Simulation summary

Formula	Symmetry	Case	Theory	Remark	Computed energy gap [eV]	lab value
MgTlBiCl6	P312	-2.4% biaxial strain in the (11-20) plane	RS-DDH	-	5.43	-
K2CaH3F	Immm	+1% biaxial strain in the (001) plane, other dimensions held	DD-r²SCANH	-	6.40	-
Zr4AuGaN2	P-6m2	-	LDA	-	0.00	-
Cs2MoOF5	I4mm	-3.6% biaxial strain in the (001) plane, other dimensions held	PBEsol	-	0.96	-
Ca2Sn2AsP	P4mm	-	optB88-vdW	-	0.00	-
antifluorite sodium telluride	-	-	HSE06	-	2.91	-
CuGaSn2O6	R3	-	HSE06	doubtful	0.55	-
Sr2LaNbO6	Fm-3m	-	HSE06	-	4.56	-
K2AgRhH6	P-3m1	on the lattice of Rb2AgRhH6	HSE06	-	3.28	-
B3GaN4	P3m1	-	PBEsol	-	2.94	-
BeZn4S4Te	R3m	-	r2SCAN	-	0.75	-
Ag2NiAl3	P4/mmm	-	HSE12s	-	0.00	-
Ga4Al2P3As3	P-4m2	-	HSE06	-	1.94	-
BaPd2Pt2Ag	Imm2	-	PBEsol	-	0.00	-
Ba2Ag2SeTeF2	P4mm	-	HISS+SOC	-	2.36	-
YRuZn	P-6m2	-	HSE06	-	0.00	-
BaAcO2Br	I4mm	-	r2SCAN	-	3.51	-
In2Ga5P3As4	R3m	-	HSE06	-	1.38	-
Ga2AlNP2	Imm2	at 4 GPa	HSE06	-	1.25	-
Y3PtZn2	P-3m1	-	SOGGA11	-	0.00	-
VFe4Pd	F-43m	on the lattice of NbFe4Pd	rev-vdW-DF2	doubtful	0.00	-
RhCu8	I4/mmm	-	BEEF-vdW	-	0.00	-
AgCu2SbTe4	I-42m	+1.5% biaxial strain in the (110) plane	HSE06	doubtful	0.24	-
silicon	P21/m	at 6 GPa	r²SCAN0	-	1.52	Si (Fd-3m) at ambient pressure: band gap = 1.11 eV (298 K)
CdMgZnSSe2	Cc	-	HSE06	-	2.68	-
VFeCoAl	F-43m	-	TASK	doubtful	0.00	-
ordered Ba0.5Sr0.5Mg	P4/mmm	-	HSEsol	-	0.00	-
Ti3PtN	Pm-3m	on the lattice of Cr3PtN	OFR2	-	0.00	-
MnCoS2	P-4m2	-	HSE06	-	0.00	-
In2Ga2PAs3	R3m	+1% biaxial strain in the (10-10) plane	HSE06	-	0.43	-
Mg2ZnO3	Immm	-	HSE06	-	4.73	-
Y2S2Se	Immm	-	WC	-	1.70	-